Task: estimate the RPBE ΔSCF on r2SCAN+rVV10 geometries result for a Cl atom (bonded to W, and to 2 Ru of the surface; one of 2 alike) of intact adsorbed WCl5 on bare Ru(0001) (coverage 0.99 per nm²) (remark: not checked against measurements; at best metastable, as a reacted form is lower).
Answer: Cl 2p3/2 binding energy plus the adsorbate-free surface's work function minus the 2p3/2 binding energy of Cl bonded to H in gaseous HCl -3.51 eV

Q: What does LDA give for anatase TiO₂:Zr (1 Zr_Ti per 8 f.u.) ((001) film at +2% biaxial strain, space group P2, the ideal anatase cell's axes a ≤ b) (remark: the same calculation in PBEsol on the r2SCAN+rVV10 structure missed its lab check)?
A: The ε∞,aa is 6.52, the ε∞ along b is 6.52 and the high-frequency relative permittivity parallel to the c axis is 6.05.